DFT results

formula; system; functional; remark; integrated spin magnetization in the atom's Voronoi volume [electrons]
Si; Tl(Si) center, charge 0, spin 1/2, about C3v symmetry, nucleus: Si with 4 Si at 2.35 to 2.36 Å, 6.14 Å from the atom with the most spin, mean of 3 alike; r2SCAN on HSE06 geometries; probably depends on the cell's size; 0.021
4H-SiC; V(Si)-H(i) complex, 4H polytype, charge 0, spin 3/2, on the hexagonal site of Si, about C3v symmetry, nucleus: Si with 4 C at 1.84 to 1.89 Å, 1.84 Å from the atom with the most spin, mean of 6 alike; PBEsol on HSE06 geometries; "a state with opposed spins is lower; not HSE06's ground state"; 0.015